DFT results

| compound | case | theory | remark | stable defect charge at E<sub>F</sub> − E<sub>V</sub> = 0, with E<sub>V</sub> that of a-InGaZnO<sub>4</sub> [e] | thermodynamically stable charge state for E<sub>F</sub> at the a-InGaZnO<sub>4</sub> CBM [e] |
|---|---|---|---|---|---|
| defect complex of an oxygen vacancy and an added sulfur atom near the a-SiO<sub>2</sub>/a-InGaZnO<sub>4</sub> heterointerface | in the amorphous InGaZnO<sub>4</sub>, 6.4 Å away from interface 1 | r2SCAN meta-GGA | one site in one model; shallow levels aren't counted; the passivant doesn't stay bonded at the defect; includes a wider rearrangement of the stack; a more oxidized form may be more stable | 6 | 0.00 |